crystal; space group; system; theory; remark; surface energy [J/m²]; experiment
TiWRu2; P4/mmm; (110) surface, 6.3 Å film; DFT (PBE); -; 2.42; -
Au-Al compound AuAl; P21/m; (0 1 0) surface, 7.0-Å-thick slab; DFT (PBE); -; 0.99; -
Ru-Ir-Co compound RuIrCo; Imm2; (1 0 0) surface, 6.7-Å-thick slab; DFT (PBE); -; 2.76; -
IrCoSi2 (iridium cobalt silicide); P21; (0 0 1) surface, 18.5-Å-thick slab; DFT-LDA; doubtful: it includes the strain energy of another functional's geometry; 2.10; -
L10 FePd; -; (1 1 0) surface, 7.6-Å-thick slab; CHGNet 0.3.0 (machine-learned potential); -; 0.88; -
hexagonal close-packed Pb; -; (0001) surface, 8.9-Å-thick slab; DFT (PBE); -; 0.37; Pb (fcc, Fm-3m): mean surface energy = 0.61 J/m² (best value, extrapolated to 0 K)
Ta-W compound Ta2W; Fmmm; (1 0 0) surface, 4.8-Å-thick slab; PET-OMat-S (machine-learned potential); -; 2.90; -
t-ZrO2; -; (1 0 0) surface, 5.4-Å-thick slab; SevenNet-l3i5+D3(BJ) (machine-learned potential); -; 1.90; ZrO2 (tetragonal, P42/nmc): mean surface energy = 0.9 J/m² (nanostructure, surface enthalpy, nanocrystalline samples, area from XRD crystallite size, oxide melt solution calorimetry)
CaC2-II; C2/c; (010) surface, 6.1 Å film; DFT (PBE); doubtful: it includes the strain energy of another functional's geometry; 0.86; -
GeZrO4; Cmmm; (100) surface, 9.8 Å film; DFT (PBE); doubtful: it includes the strain energy of another functional's geometry; 0.82; -
HfZrNbN3 (hafnium zirconium niobium nitride); Imm2; (0 1 0) surface, 4.5-Å-thick slab; DFT (PBE); -; 1.36; -
zinc-blende CdS; -; (1 1 0) surface, 16.8-Å-thick slab; vdW-DF-cx; doubtful: it includes the strain energy of another functional's geometry; 0.52; -